Calculated properties

Ca4Ga5As in Cm / r2SCAN / ΔH<sub>f</sub> -0.70 eV atom⁻¹
AuMoN in P-3 / r2SCAN / ΔH<sub>f</sub> -0.33 eV atom⁻¹
As<sub>6</sub>I<sub>2</sub>MgO<sub>18</sub>Sr<sub>3</sub> in P3 / r2SCAN+rVV10 / ΔH<sub>f</sub> -1.90 eV atom⁻¹
Cs2KNbSe4 in P212121 / HSEsol / ΔH<sub>f</sub> -1.28 eV atom⁻¹